Task: estimate the LDA result for trigonal ordered MoS₀.₅Se₁.₅ (P3m1) (+3% (0001) biaxial strain, out-of-plane dimension fixed).
Answer: calculated direct gap Eg,dir 0.845 eV

Task: estimate the PBEsol result for Zr3Si3N8 (Pm).
Answer: calculated direct gap Eg,dir 1.881 eV